Crystal; Space group; Theory; Result
monoclinic NbNa₃F₈; #15; r²SCAN shifted to the HSE06 gap; "refractive index at 589 nm (along b) 1.49; refractive index at 589 nm (at 49° from a) 1.52; refractive index at 589 nm (at 18° from c) 1.53"
monoclinic Fe₃(SO₄)₄·2H₂O; #14; r²SCAN+U shifted to the HSE06 gap; "refractive index at 589 nm (along b) 1.75; refractive index at 589 nm (at 5° from c) 1.82; refractive index at 589 nm (nearly perpendicular to the bc plane) 1.89"
trigonal Na₆OSe₂; #164; r²SCAN shifted to the HSE06 gap; "refractive index at 589 nm (across c) 2.08; refractive index at 589 nm (along c) 2.09"
tetragonal NpTlRb₂F₈; #119; r²SCAN shifted to the HSE06 gap; "refractive index at 589 nm (across c) 1.70; refractive index at 589 nm (along c) 1.75"
TlTbP2Se6; P21; r²SCAN+rVV10 shifted to the HSE06 gap; "refractive index at 589 nm (along b) 3.04; refractive index at 589 nm (at 16° from a) 3.04; refractive index at 589 nm (at 17° from c) 3.13"
C4H8N2O2S; P-1; r²SCAN+rVV10 shifted to the HSE06 gap; "refractive index at 589 nm (at 21° from b) 1.55; refractive index at 589 nm (at 32° from a) 1.94; refractive index at 589 nm (at 15° from c) 2.26"
triclinic MnK₂Se₂S; #2; r²SCAN+rVV10 shifted to the HSE06 gap; "refractive index at 589 nm (at 51° from b) 2.10; refractive index at 589 nm (at 13° from a) 1.97; refractive index at 589 nm (at 39° from c) 3.26"
hexagonal TbNdH₂I₄; #187; r²SCAN+rVV10 shifted to the HSE06 gap; "refractive index at 589 nm (across c) 2.42; refractive index at 589 nm (along c) 2.39"